First-principles data

At the DFT-PBEsol level, a (0001) slab of Mn₃Ir (t ≈ 8 Å, outermost Mn atoms replaced with Mg) shows an E_vac − EF of 4.23 eV.
According to DFT (r2SCAN), a (110) slab of WGeSi (approximately 14 Å thick) has an E_vac − EF of 4.30 eV.
According to DFT (r2SCAN), a tetragonal Ta₂Co(101) slab (I4/mcm, No. 140) (9.7 Å thin film) has an E_vac − EF of 4.32 eV.
At the DFT (LDA) level, a nanosheet of orthorhombic Mn₄Se₃Te (Amm2, No. 38) (1-layer slab) (remark: doubtful) shows an E_vac − EF of 4.28 eV.
At the DFT-PBEsol level, a cubic S(112̄0) slab (Pm3̄m, No. 221) (5.3 Å thin film) shows an E_vac − EF of 5.24 eV. Experimentally, S (Fddd) has a work function of 5.4 eV.
At the PBE+D3(BJ) level, a NaTl-type LiZn(111) slab (14.2 Å thin film) shows an E_vac − EF of 2.94 eV.
According to WC, a trigonal MnCo₂(0001) slab (P3̄m1, No. 164) (5.9 Å thin film) (remark: doubtful) has an E_vac − EF of 4.66 eV.
At the r²SCAN+D3(BJ) level, a nanosheet of monoclinic HfTaTe₄ (P2/m, No. 10) (4-layer) shows an E_vac − EF of 4.57 eV.
According to DFT-PBE, an orthorhombic NbW(100) slab (Cmmm, No. 65) (9.6 Å thin film) has an E_vac − EF of 3.87 eV.
At the DFT-PBEsol level, a nanosheet of HfSn₂Te₄SSe shows an E_vac − EF of 5.23 eV.
At the DFT (r2SCAN) level, a tetragonal PtCuAl₄(101) slab (P4/mmm, No. 123) (10.1 Å thin film) shows an E_vac − EF of 4.12 eV.
At the DFT-PBE level, a monoclinic Ru₂GeSi(100) slab (P2₁, No. 4) (4.8 Å thin film) shows an E_vac − EF of 4.61 eV.
According to DFT (r2SCAN), a trigonal NiZnSn₂(101̄0) slab (P3̄m1, No. 164) (14.4 Å thin film) has an E_vac − EF of 4.47 eV.
According to DFT (r2SCAN), an orthorhombic PdNiGaAs(010) slab (Pmn2₁, No. 31) (11.3 Å thin film) has an E_vac − EF of 4.87 eV.
At the DFT-PBE level, the (111) surface of Mo (Im-3m) (7.2 Å film) shows an E_vac − EF of 4.09 eV. In the lab, it shows a work function of 4.55 eV (bcc, single crystal, (111) face).
At the DFT-PBE level, Sb_{Te} (next to 1 Nb and 2 W) in a sheet of NbWTe₄ (in-plane biaxial strain ε = +3%, substitution fraction 1/24) shows an E_vac − EF of 4.95 eV.